Ru at the Σ5 (310)/[001] symmetric tilt GB in body-centred cubic Mo, 0.78 nm² per solute atom by r²SCAN (remark: only its sign was checked against measurements) → Rice-Wang change in the work of separation per solute atom (negative if embrittling) (solute left where the cleavage finds it) -0.20 eV, change in the work of separation per area (solute left where the cleavage finds it) -0.04 J/m²
O at the hcp Ru Σ13 (31-40)[0001] symmetric tilt boundary, 0.83 nm² per solute atom by GGA-PBEsol (remark: only its sign in r2SCAN was checked against measurements) → Rice-Wang change in the work of separation per solute atom (negative if embrittling) (solute at its most stable site on either fracture surface) -2.38 eV
Co solute at the Σ5(310)[001] STGB in fcc Ir, 0.94 nm² per solute atom by r²SCAN (remark: only its sign was checked against measurements) → Rice-Wang change in the work of separation per solute atom (negative if embrittling) (solute at its most stable site on either fracture surface) -0.68 eV, change in the work of separation per area (solute at its most stable site on either fracture surface) -0.12 J/m²
Si at the Σ13 symmetric tilt grain boundary of fcc Cu with boundary plane (320) and tilt axis [001], 0.69 nm² per solute atom by GGA-PBEsol (remark: only its sign in r2SCAN was checked against measurements) → Rice-Wang change in the work of separation per solute atom (negative if embrittling) (solute at its most stable site on either fracture surface) -0.07 eV
Zn substituting for Al at the Σ3 (112)[1-10] symmetric tilt grain boundary in CsCl-type RuAl, one solute atom per 0.87 nm² by RPBE (remark: not checked against measurements) → Rice-Wang change in the work of separation per solute atom (negative if embrittling) (solute at its most stable site on either fracture surface) -0.43 eV
interstitial carbon at the coincidence interface joining Si-terminated CoSi2(111) and Ta-terminated WC-type TaN(0001), one impurity atom per 0.86 nm², near-coincidence match of 7:12 surface cells, in-plane rotation 10.9°, misfit accommodated by straining TaN -2.2% and -2.2% by RPBE (remark: the same calculation in r2SCAN missed its lab check; an idealized interface, with no sites tried inside the TaN; the conductor would break within itself first) → Rice-Wang change in the work of separation per solute atom (negative if embrittling) (solute on the CoSi2 fracture surface) 1.10 eV
Al at the Σ5 (001) twist grain boundary in fcc Rh, 0.72 nm² per solute atom by r²SCAN (remark: only its sign was checked against measurements) → Rice-Wang change in the work of separation per solute atom (negative if embrittling) (solute at its most stable site on either fracture surface) -0.03 eV, change in the work of separation per area (solute at its most stable site on either fracture surface) -0.01 J/m²
interstitial N at the metastable form of the coincidence interface of Al-terminated θ-CuAl2(001) with Ta-terminated WC-type TaN(0001), one solute atom per 1.08 nm², matched at 3:15 surface cells, rotated by 15°, TaN strained by 0.1% and -3.7% by GGA-PBEsol (remark: the same calculation in r2SCAN missed its lab check; an idealized interface, with no sites tried inside the TaN; the clean interface may be only metastable; the conductor would break within itself first; the fracture surfaces are metastable) → Rice-Wang change in the work of separation per solute atom (negative if embrittling) (solute on the TaN fracture surface) -1.00 eV
cobalt at the coincidence-lattice interface of iridium (111) with the oxygen-terminated (0001) face of α-quartz SiO2, one impurity atom per 0.83 nm², near-coincidence match of 13:4 surface cells, in-plane rotation 13.9°, misfit accommodated by straining SiO2 -0.4% and -0.4% by RPBE (remark: the same calculation in r2SCAN missed its lab check; an idealized interface, with no sites tried inside the SiO2; the partner has distorted; the fracture surfaces are metastable; the bare oxygen-rich face may have a lower form) → Rice-Wang change in the work of separation per solute atom (negative if embrittling) (solute on the Ir fracture surface) 0.00 eV